Calculated properties

ωB97M-V/C-PCM//B3LYP-D4 run on the aqueous cleavage of the Si-O bond of Si(OH)2-O in the ring Si(OH)2O(SiH2O)4 (a cluster model of SiO2) by water (helped by H3PO4), 3 further explicit waters, etchant at 1 mol/L, associative path (remark: this method missed its lab check) finished: Gibbs energy of the reactant complex relative to the separated reactants (25 °C) = 15.0 kJ/mol, Gibbs energy of the first transition state relative to the separated reactants (Si-O forms, 25 °C) = 69.7 kJ/mol, Gibbs energy of the first intermediate relative to the separated reactants (adduct, 25 °C) = 53.2 kJ/mol, Gibbs energy of the second intermediate relative to the separated reactants (adduct, 25 °C) = 90.5 kJ/mol, Gibbs energy of the third transition state relative to the separated reactants (Si-O breaks and H transfer, 25 °C) = 99.9 kJ/mol, Gibbs energy of the product complex relative to the separated reactants (25 °C) = 31.4 kJ/mol
r2SCAN-D4/SMD//B3LYP-D4 run on HF-induced splitting of Sn(OH)3-OSn(OH)3 (SnO2 model cluster) at its Sn–O bond under aqueous conditions, no further explicit waters, etchant at 1 mol/L, a path on which the metal first binds the new group (remark: this method missed its lab check; includes the metal's uptake of water; the metal may hold too few waters; forms with a further bridge, which can be much lower, were left out) finished: Gibbs energy of the reactant complex relative to the separated reactants (25 °C) = -7.7 kJ/mol, Gibbs energy of the first intermediate relative to the separated reactants (with the bond whole and a new group other than water on the metal, 25 °C) = -59.9 kJ/mol, Gibbs energy of the second transition state relative to the separated reactants (H transfer, 25 °C) = -3.1 kJ/mol, Gibbs energy of the second intermediate relative to the separated reactants (with the bond whole and a new group other than water on the metal, 25 °C) = -54.2 kJ/mol, Gibbs energy of the third transition state relative to the separated reactants (Sn-O breaks, 25 °C) = -9.6 kJ/mol, Gibbs energy of the product complex relative to the separated reactants (25 °C) = -15.0 kJ/mol
ωB97M-V/C-PCM//B3LYP-D4 run on cleavage of the B–O bond in the borosilicate glass model cluster B(OH)2-OSi(OH)3 by aqueous H3PO4, associative attack at 1 molar etchant, with 3 more water molecules included explicitly (remark: this method missed its lab check) finished: Gibbs energy of the reactant complex relative to the separated reactants (25 °C) = 13.1 kJ/mol, Gibbs energy of the first transition state relative to the separated reactants (B-O forms, 25 °C) = 26.8 kJ/mol, Gibbs energy of the intermediate relative to the separated reactants (adduct, 25 °C) = 27.7 kJ/mol, Gibbs energy of the second transition state relative to the separated reactants (B-O breaks and H transfer, 25 °C) = 47.0 kJ/mol, Gibbs energy of the product complex relative to the separated reactants (25 °C) = 24.0 kJ/mol
PBE0-D3(BJ)/SMD//B3LYP-D4 run on Mo-O hydrolysis step in acidic wet etching of MoO3 (modeled by the MoO2(OH)-OMoO2OH cluster) with aqueous H3O⁺, reactants plus 3 explicit H2O, etchant conc. 1 M, hydrolysis route (remark: this method missed its lab check; probably too high, as the hydronium must stay beside the bond; includes the metal's uptake of water; the metal may hold too few waters; forms with a further bridge, which can be much lower, were left out) finished: Gibbs energy of the reactant complex relative to the separated reactants (25 °C) = 15.1 kJ/mol, Gibbs energy of the product complex relative to the separated reactants (25 °C) = 39.9 kJ/mol
LC-ωPBE-D3(BJ)/SMD//B3LYP-D4 run on the aqueous cleavage of the Ge-Ge bond of GeH2(GeH3)-GeH3 (a cluster model of germanium) by two HF, 3 further explicit waters, etchant at 1 mol/L, its parts already together, direct path with no adduct (remark: this method missed its lab check) finished: Gibbs energy of the reactant complex relative to the separated reactants (25 °C) = 30.1 kJ/mol, Gibbs energy of the transition state relative to the separated reactants (Ge-F forms, Ge-Ge breaks and 5 H transfers, 25 °C) = 175.0 kJ/mol, Gibbs energy of the product complex relative to the separated reactants (25 °C) = 39.9 kJ/mol
ωB97M-V/C-PCM//B3LYP-D4 run on H3PO4-assisted hydrolysis of the Si–O bond in the SiO2 cluster model Si(OH)2F-OSi(OH)3 in aqueous solution, associative attack at 1 molar etchant, with 3 more water molecules included explicitly (remark: this method missed its lab check) finished: Gibbs energy of the reactant complex relative to the separated reactants (25 °C) = 28.4 kJ/mol, Gibbs energy of the first transition state relative to the separated reactants (Si-O forms, 25 °C) = 53.8 kJ/mol, Gibbs energy of the first intermediate relative to the separated reactants (adduct, 25 °C) = 47.6 kJ/mol, Gibbs energy of the second intermediate relative to the separated reactants (adduct, 25 °C) = 47.0 kJ/mol, Gibbs energy of the product complex relative to the separated reactants (25 °C) = 22.9 kJ/mol
ωB97M-V/C-PCM//B3LYP-D4 run on the aqueous oxidation of the Ge-Si bond of GeH2(SiH3)-SiH3 (a cluster model of SiGe) by H2SO5, 3 further explicit waters, etchant at 1 mol/L, its parts already together, one-step oxidation (remark: this method missed its lab check) finished: Gibbs energy of the reactant complex relative to the separated reactants (25 °C) = 39.2 kJ/mol, Gibbs energy of the transition state relative to the separated reactants (Ge-O forms, Si-O forms, Ge-Si breaks, O-O breaks and 2 H transfers, 25 °C) = 142.1 kJ/mol, Gibbs energy of the product complex relative to the separated reactants (25 °C) = -416.0 kJ/mol
PBE0-D3(BJ)/SMD//B3LYP-D4 run on reaction of HCl(aq) with the low-k SiOCH model cluster Si(OSiH3)2(CH3)-OSiH3 that cleaves the Si–O bond, with 3 extra waters treated explicitly, 1 mol L⁻¹ preassembled etchant, direct pathway involving no adduct (remark: this method missed its lab check) finished: Gibbs energy of the reactant complex relative to the separated reactants (25 °C) = 31.8 kJ/mol, Gibbs energy of the transition state relative to the separated reactants (Si-Cl forms, Si-O breaks and 2 H transfers, 25 °C) = 98.3 kJ/mol, Gibbs energy of the product complex relative to the separated reactants (25 °C) = 72.0 kJ/mol
LC-ωPBE-D3(BJ)/SMD//B3LYP-D4 run on cleavage of the Si–N bond of the silicon nitride cluster model Si(NHSiH3)2(OH)-NHSiH3 by NH3 in aqueous solution, associative attack at 1 molar etchant, with 3 more water molecules included explicitly (remark: this method missed its lab check) finished: Gibbs energy of the reactant complex relative to the separated reactants (25 °C) = 23.4 kJ/mol, Gibbs energy of the first transition state relative to the separated reactants (Si-N forms, 25 °C) = 88.4 kJ/mol, Gibbs energy of the intermediate relative to the separated reactants (adduct, 25 °C) = 76.5 kJ/mol, Gibbs energy of the product complex relative to the separated reactants (25 °C) = 30.9 kJ/mol
LC-ωPBE-D3(BJ)/SMD//B3LYP-D4 run on the aqueous oxidation of the Si-Si bond of Si(GeH3)(SiH3)(OH)-SiH3 (a cluster model of SiGe) by peracetic acid, 3 further explicit waters, etchant at 1 mol/L, multistep oxidation (remark: this method missed its lab check) finished: Gibbs energy of the reactant complex relative to the separated reactants (25 °C) = 22.1 kJ/mol, Gibbs energy of the first transition state relative to the separated reactants (Si-O forms and 2 H transfers, 25 °C) = 84.6 kJ/mol, Gibbs energy of the first intermediate relative to the separated reactants (adduct, 25 °C) = 81.7 kJ/mol, Gibbs energy of the second transition state relative to the separated reactants (H transfer, 25 °C) = 84.6 kJ/mol, Gibbs energy of the second intermediate relative to the separated reactants (adduct, 25 °C) = 81.8 kJ/mol, Gibbs energy of the third transition state relative to the separated reactants (Si-O forms, Si-Si breaks, O-O breaks and 3 H transfers, 25 °C) = 112.3 kJ/mol
LC-ωPBE-D3(BJ)/SMD//B3LYP-D4 run on H3PO4-induced splitting of YCl2(H2O)-OY(OH)2(H2O) (Y2O3 model cluster) at its Y–O bond under aqueous conditions, explicit solvation by 3 further H2O, 1 mol dm⁻³ etchant, mechanism in which the metal first coordinates the new ligand (remark: this method missed its lab check; includes the metal's uptake of water; the metal may hold too few waters; forms with a further bridge, which can be much lower, were left out) finished: Gibbs energy of the reactant complex relative to the separated reactants (25 °C) = -136.9 kJ/mol, Gibbs energy of the first transition state relative to the separated reactants (Y-O forms, 25 °C) = -129.3 kJ/mol, Gibbs energy of the first intermediate relative to the separated reactants (with the bond whole and a new group other than water on the metal, 25 °C) = -184.2 kJ/mol, Gibbs energy of the second transition state relative to the separated reactants (H transfer, 25 °C) = -145.1 kJ/mol, Gibbs energy of the second intermediate relative to the separated reactants (with the bond whole and a new group other than water on the metal, 25 °C) = -145.4 kJ/mol, Gibbs energy of the third transition state relative to the separated reactants (Y-O breaks, 25 °C) = -138.6 kJ/mol
ωB97M-V/C-PCM//B3LYP-D4 run on GeH(GeH3)F-H + CH3CO3H reaction (Ge–H oxidation in water, Ge cluster model), 3 additional explicit water molecules, 1 M etchant, stepwise oxidation (remark: this method missed its lab check) finished: Gibbs energy of the reactant complex relative to the separated reactants (25 °C) = 36.2 kJ/mol, Gibbs energy of the intermediate relative to the separated reactants (adduct, 25 °C) = 25.2 kJ/mol, Gibbs energy of the product complex relative to the separated reactants (25 °C) = -351.4 kJ/mol
ωB97M-V/SMD//B3LYP-D4 run on reaction GeH2(GeH3)-GeH3 + H2F3⁻ (Ge-Ge cleavage, aqueous, Ge cluster model), 3 extra explicit H2O, [etchant] = 1 M, direct route, no adduct (remark: this method missed its lab check) finished: Gibbs energy of the reactant complex relative to the separated reactants (25 °C) = 29.2 kJ/mol, Gibbs energy of the transition state relative to the separated reactants (Ge-F forms, Ge-Ge breaks and 3 H transfers, 25 °C) = 147.8 kJ/mol, Gibbs energy of the product complex relative to the separated reactants (25 °C) = 33.2 kJ/mol
r2SCAN-D4/SMD//B3LYP-D4 run on the aqueous oxidation of the Si-Si bond of SiH(SiH3)2-SiH3 (a cluster model of silicon) by H2SO5, 3 further explicit waters, etchant at 1 mol/L, its parts already together, one-step oxidation (remark: this method missed its lab check) finished: Gibbs energy of the reactant complex relative to the separated reactants (25 °C) = 38.2 kJ/mol, Gibbs energy of the transition state relative to the separated reactants (2 Si-O bonds form, Si-Si breaks, O-O breaks and 2 H transfers, 25 °C) = 81.7 kJ/mol, Gibbs energy of the product complex relative to the separated reactants (25 °C) = -438.6 kJ/mol
LC-ωPBE-D3(BJ)/SMD//B3LYP-D4 run on Si-O bond breaking by H3PO4(aq) plus H3O⁺(aq) in SiO2 modeled as a Si(OSiH3)3-OH cluster, explicit solvation by 3 extra waters, 1 molar etchant in preassociated form, associative channel (remark: this method missed its lab check) finished: Gibbs energy of the reactant complex relative to the separated reactants (25 °C) = 20.0 kJ/mol, Gibbs energy of the first transition state relative to the separated reactants (Si-O forms and H transfer, 25 °C) = 53.2 kJ/mol, Gibbs energy of the intermediate relative to the separated reactants (adduct, 25 °C) = 52.0 kJ/mol, Gibbs energy of the product complex relative to the separated reactants (25 °C) = 4.3 kJ/mol
r2SCAN-D4/SMD//B3LYP-D4 run on the aqueous cleavage of the Ge-H bond of GeH2(SiH3)-H (a cluster model of SiGe) by F⁻, 3 further explicit waters, etchant at 1 mol/L, direct path with no adduct (remark: this method missed its lab check) finished: Gibbs energy of the reactant complex relative to the separated reactants (25 °C) = 33.2 kJ/mol, Gibbs energy of the transition state relative to the separated reactants (Ge-F forms, Ge-H breaks and H transfer, 25 °C) = 162.6 kJ/mol, Gibbs energy of the product complex relative to the separated reactants (25 °C) = 48.8 kJ/mol
PBE0-D3(BJ)/SMD//B3LYP-D4 run on Si–Si acid hydrolysis of SiH2(SiH3)-SiH3 (silicon cluster model, aqueous, with H3O⁺), 3 extra explicit H2O, [etchant] = 1 M, direct route, no adduct (remark: this method missed its lab check; probably too high, as the hydronium must stay beside the bond) finished: Gibbs energy of the reactant complex relative to the separated reactants (25 °C) = 33.4 kJ/mol, Gibbs energy of the transition state relative to the separated reactants (Si-O forms, Si-Si breaks and 2 H transfers, 25 °C) = 174.5 kJ/mol, Gibbs energy of the product complex relative to the separated reactants (25 °C) = -2.4 kJ/mol
PBE0-D3(BJ)/SMD//B3LYP-D4 run on the aqueous cleavage of the Hf-O bond of Hf(OH)3-OY(OH)2(H2O) (a cluster model of doped or mixed HfO2) by HF with H3O⁺, 3 further explicit waters, etchant at 1 mol/L, its parts already together, a path on which the metal first binds the new group (remark: this method missed its lab check; includes the metal's uptake of water; the metal may hold too few waters; forms with a further bridge, which can be much lower, were left out) finished: Gibbs energy of the reactant complex relative to the separated reactants (25 °C) = -170.7 kJ/mol, Gibbs energy of the first transition state relative to the separated reactants (Hf-F forms, 25 °C) = -135.3 kJ/mol, Gibbs energy of the first intermediate relative to the separated reactants (with the bond whole and a new group other than water on the metal, 25 °C) = -199.6 kJ/mol, Gibbs energy of the second transition state relative to the separated reactants (2 H transfers, 25 °C) = -162.5 kJ/mol, Gibbs energy of the second intermediate relative to the separated reactants (with the bond whole and a new group other than water on the metal, 25 °C) = -168.2 kJ/mol, Gibbs energy of the third transition state relative to the separated reactants (Hf-O breaks, 25 °C) = -164.6 kJ/mol
ωB97M-V/C-PCM//B3LYP-D4 run on aqueous cleavage of the Si-O bond of Si(OH)3-OCH3 (a cluster model of deposited SiO2) by OH⁻, associative attack at 1 molar etchant, with 3 more water molecules included explicitly (remark: this method missed its lab check) finished: Gibbs energy of the reactant complex relative to the separated reactants (25 °C) = -12.5 kJ/mol, Gibbs energy of the first transition state relative to the separated reactants (Si-O forms, 25 °C) = 33.7 kJ/mol, Gibbs energy of the intermediate relative to the separated reactants (adduct, 25 °C) = 9.4 kJ/mol, Gibbs energy of the second transition state relative to the separated reactants (Si-O breaks, 25 °C) = 32.1 kJ/mol, Gibbs energy of the product complex relative to the separated reactants (25 °C) = -14.7 kJ/mol
PBE0-D3(BJ)/SMD//B3LYP-D4 run on Si–Si bond oxidation in Si(SiH3)3-SiH3 (Si cluster model) by aqueous HO2⁻, 3 additional explicit water molecules, 1 M etchant, stepwise oxidation (remark: this method missed its lab check; a structure keeps a stray imaginary mode) finished: Gibbs energy of the reactant complex relative to the separated reactants (25 °C) = 28.4 kJ/mol
LC-ωPBE-D3(BJ)/SMD//B3LYP-D4 run on bond-cleaving attack of Cl⁻ in water on the Ti–N bond of Ti(OH)3-NHTi(OH)3 (a model cluster for an oxidized Ti nitride surface), explicit solvation by 3 further H2O, 1 mol dm⁻³ etchant, mechanism in which the metal first coordinates the new ligand (remark: this method missed its lab check; includes the metal's uptake of water; the metal may hold too few waters; forms with a further bridge, which can be much lower, were left out) finished: Gibbs energy of the reactant complex relative to the separated reactants (25 °C) = -17.9 kJ/mol, Gibbs energy of the first transition state relative to the separated reactants (Ti-Cl forms, 25 °C) = 56.5 kJ/mol, Gibbs energy of the first intermediate relative to the separated reactants (with the bond whole and a new group other than water on the metal, 25 °C) = 43.6 kJ/mol, Gibbs energy of the second transition state relative to the separated reactants (2 H transfers, 25 °C) = 102.2 kJ/mol, Gibbs energy of the second intermediate relative to the separated reactants (with the bond whole and a new group other than water on the metal, 25 °C) = -15.4 kJ/mol, Gibbs energy of the third transition state relative to the separated reactants (Ti-N breaks, 25 °C) = 15.0 kJ/mol
LC-ωPBE-D3(BJ)/SMD//B3LYP-D4 run on acid hydrolysis of the Si–N bond of Si(OH)2-NH in the Si(OH)2NH(SiH2NH) ring (silicon nitride cluster model) with H3O⁺ in aqueous solution, associative attack at 1 molar etchant, with 3 more water molecules included explicitly (remark: this method missed its lab check) finished: Gibbs energy of the reactant complex relative to the separated reactants (25 °C) = 1.8 kJ/mol, Gibbs energy of the first transition state relative to the separated reactants (Si-O forms, 25 °C) = 8.9 kJ/mol, Gibbs energy of the first intermediate relative to the separated reactants (adduct, 25 °C) = -29.4 kJ/mol, Gibbs energy of the second intermediate relative to the separated reactants (adduct, 25 °C) = -26.1 kJ/mol, Gibbs energy of the product complex relative to the separated reactants (25 °C) = -107.5 kJ/mol
LC-ωPBE-D3(BJ)/SMD//B3LYP-D4 run on aqueous cleavage of the Si-O bond of SiF3-OSiH3 (a cluster model of SiO2) by water (helped by NH4⁺), associative attack at 1 molar etchant, with 3 more water molecules included explicitly (remark: this method missed its lab check) finished: Gibbs energy of the reactant complex relative to the separated reactants (25 °C) = 31.4 kJ/mol, Gibbs energy of the first transition state relative to the separated reactants (Si-O forms, 25 °C) = 39.6 kJ/mol, Gibbs energy of the first intermediate relative to the separated reactants (adduct, 25 °C) = 12.3 kJ/mol, Gibbs energy of the second transition state relative to the separated reactants (H transfer, 25 °C) = 16.9 kJ/mol, Gibbs energy of the second intermediate relative to the separated reactants (adduct, 25 °C) = 15.9 kJ/mol, Gibbs energy of the third transition state relative to the separated reactants (H transfer, 25 °C) = 39.2 kJ/mol
PBE0-D3(BJ)/SMD//B3LYP-D4 run on aqueous cleavage of the Si-O bond of Si(OSi(OH)3)F2-OSi(OH)3 (a cluster model of SiO2) by water, associative mechanism, in pure water, 3 extra water molecules treated explicitly (remark: this method missed its lab check) finished: Gibbs energy of the reactant complex relative to the separated reactants (25 °C) = -8.6 kJ/mol, Gibbs energy of the first transition state relative to the separated reactants (Si-O forms, 25 °C) = 20.4 kJ/mol, Gibbs energy of the first intermediate relative to the separated reactants (adduct, 25 °C) = 20.8 kJ/mol, Gibbs energy of the second intermediate relative to the separated reactants (adduct, 25 °C) = 27.0 kJ/mol, Gibbs energy of the third transition state relative to the separated reactants (Si-O breaks and H transfer, 25 °C) = 35.3 kJ/mol, Gibbs energy of the product complex relative to the separated reactants (25 °C) = 3.2 kJ/mol
ωB97M-V/C-PCM//B3LYP-D4 run on cleavage of the Si–Si bond in the Si cluster model Si(OH)2F-SiH3 by aqueous HF2⁻, associative attack at 1 molar etchant, with 3 more water molecules included explicitly (remark: this method missed its lab check) finished: Gibbs energy of the reactant complex relative to the separated reactants (25 °C) = 8.7 kJ/mol, Gibbs energy of the first transition state relative to the separated reactants (Si-F forms, 25 °C) = 26.4 kJ/mol, Gibbs energy of the first intermediate relative to the separated reactants (adduct, 25 °C) = 6.4 kJ/mol, Gibbs energy of the second transition state relative to the separated reactants (Si-Si breaks, 25 °C) = 59.4 kJ/mol, Gibbs energy of the second intermediate relative to the separated reactants (with the bond broken and a new group on the center, 25 °C) = 35.5 kJ/mol, Gibbs energy of the product complex relative to the separated reactants (25 °C) = -127.5 kJ/mol
DLPNO-CCSD(T)/CBS//B3LYP-D4 plus ωB97M-V/SMD solvation run on Si–O scission in Si(OH)3-OH by H2F3⁻(aq), associative attack at 1 molar etchant, with 3 more water molecules included explicitly (remark: this method missed its lab check) finished: Gibbs energy of the reactant complex relative to the separated reactants (25 °C) = 24.0 kJ/mol, Gibbs energy of the first transition state relative to the separated reactants (Si-F forms and H transfer, 25 °C) = 48.3 kJ/mol, Gibbs energy of the intermediate relative to the separated reactants (adduct, 25 °C) = 13.7 kJ/mol, Gibbs energy of the second transition state relative to the separated reactants (Si-O breaks, 25 °C) = 20.2 kJ/mol, Gibbs energy of the product complex relative to the separated reactants (25 °C) = -13.4 kJ/mol
r2SCAN-D4/SMD//B3LYP-D4 run on Si(OSiH3)3-H + HF2⁻ (Si-H cleavage in water, Si native oxide cluster model), associative attack at 1 molar etchant, with 3 more water molecules included explicitly (remark: this method missed its lab check) finished: Gibbs energy of the reactant complex relative to the separated reactants (25 °C) = 34.5 kJ/mol, Gibbs energy of the first transition state relative to the separated reactants (Si-F forms and Si-O forms, 25 °C) = 79.5 kJ/mol, Gibbs energy of the first intermediate relative to the separated reactants (adduct, 25 °C) = 64.4 kJ/mol, Gibbs energy of the second intermediate relative to the separated reactants (adduct, 25 °C) = 31.1 kJ/mol, Gibbs energy of the third transition state relative to the separated reactants (Si-H breaks and H transfer, 25 °C) = 62.1 kJ/mol, Gibbs energy of the product complex relative to the separated reactants (25 °C) = -87.1 kJ/mol
r2SCAN-D4/SMD//B3LYP-D4 run on the aqueous oxidation of the Si-Si bond of SiH(SiH3)2-SiH3 (a cluster model of silicon) by H2O2 with H3O⁺, 3 further explicit waters, etchant at 1 mol/L, its parts already together, one-step oxidation (remark: this method missed its lab check) finished: Gibbs energy of the reactant complex relative to the separated reactants (25 °C) = 25.3 kJ/mol, Gibbs energy of the transition state relative to the separated reactants (2 Si-O bonds form, Si-Si breaks, O-O breaks and 2 H transfers, 25 °C) = 90.4 kJ/mol, Gibbs energy of the product complex relative to the separated reactants (25 °C) = -454.5 kJ/mol
PBE0-D3(BJ)/SMD//B3LYP-D4 run on bond-cleaving attack of F⁻ in water on the Ge–N bond of Ge(OH)3-NHGe(OH)3 (a model cluster for an oxidized Ge nitride surface), associative attack at 1 molar etchant, with 3 more water molecules included explicitly (remark: this method missed its lab check) finished: Gibbs energy of the reactant complex relative to the separated reactants (25 °C) = 5.1 kJ/mol, Gibbs energy of the first transition state relative to the separated reactants (Ge-F forms, 25 °C) = 19.5 kJ/mol, Gibbs energy of the first intermediate relative to the separated reactants (adduct, 25 °C) = 4.0 kJ/mol, Gibbs energy of the second transition state relative to the separated reactants (H transfer, 25 °C) = 45.0 kJ/mol, Gibbs energy of the second intermediate relative to the separated reactants (adduct, 25 °C) = 14.6 kJ/mol, Gibbs energy of the third intermediate relative to the separated reactants (adduct, 25 °C) = 24.1 kJ/mol
PBE0-D3(BJ)/SMD//B3LYP-D4 run on the aqueous cleavage of the Sn-O bond of Sn(CH3)(OH)2-OSn(OH)2CH3 (a cluster model of a tin-oxo resist) by H2PO4⁻, 3 further explicit waters, etchant at 1 mol/L, a path on which the metal first binds the new group (remark: this method missed its lab check; includes the metal's uptake of water; the metal may hold too few waters; forms with a further bridge, which can be much lower, were left out) finished: Gibbs energy of the reactant complex relative to the separated reactants (25 °C) = -17.5 kJ/mol, Gibbs energy of the first intermediate relative to the separated reactants (with the bond whole and a new group other than water on the metal, 25 °C) = -40.4 kJ/mol, Gibbs energy of the second intermediate relative to the separated reactants (with the bond whole and a new group other than water on the metal, 25 °C) = -26.0 kJ/mol, Gibbs energy of the third transition state relative to the separated reactants (Sn-O breaks, 25 °C) = -8.6 kJ/mol, Gibbs energy of the product complex relative to the separated reactants (25 °C) = -16.7 kJ/mol
r2SCAN-D4/SMD//B3LYP-D4 run on Si-O hydrolysis step in acidic wet etching of SiO2 (modeled by the SiF3-OSi(OSiH3)3 cluster) with aqueous H3O⁺, associative attack at 1 molar etchant, with 3 more water molecules included explicitly (remark: this method missed its lab check; probably too high, as the hydronium must stay beside the bond) finished: Gibbs energy of the reactant complex relative to the separated reactants (25 °C) = 36.2 kJ/mol, Gibbs energy of the first transition state relative to the separated reactants (Si-O forms, 25 °C) = 54.3 kJ/mol, Gibbs energy of the first intermediate relative to the separated reactants (adduct, 25 °C) = 44.6 kJ/mol, Gibbs energy of the second intermediate relative to the separated reactants (adduct, 25 °C) = 51.3 kJ/mol, Gibbs energy of the third transition state relative to the separated reactants (H transfer, 25 °C) = 53.1 kJ/mol, Gibbs energy of the third intermediate relative to the separated reactants (adduct, 25 °C) = 49.0 kJ/mol
r2SCAN-D4/SMD//B3LYP-D4 run on H2O2-mediated oxidation of the Ge–Ge bond of GeH(SiH3)2-GeH3 (a molecular model of SiGe) in water, oxidation by a one-step mechanism, 1 mol dm⁻³ etchant, 3 explicit water molecules added (remark: this method missed its lab check) finished: Gibbs energy of the reactant complex relative to the separated reactants (25 °C) = 29.2 kJ/mol, Gibbs energy of the transition state relative to the separated reactants (2 Ge-O bonds form, Ge-Ge breaks, O-O breaks and 4 H transfers, 25 °C) = 115.7 kJ/mol, Gibbs energy of the product complex relative to the separated reactants (25 °C) = -310.6 kJ/mol